DFT results

Crystal & Space group & System & Method & Result \\
\hline
As2 Se1 Zn4 & Cmcm & Bi substituting for As (Bi_{As}) (6-fold site), 1 in 8 & B1WC & theoretical widest gap in the density of states around E_F 0.726 eV; theoretical energy of the lowest unoccupied state relative to the highest occupied state 0.726 eV \\
Ba1 Sr1 Zn2 & R3m & neutral interstitial Zn (Zn_{i}), 28-atom cell & r2SCAN+SOC & DOS within ~0.4 eV of E_F 0.903 states/eV per atom \\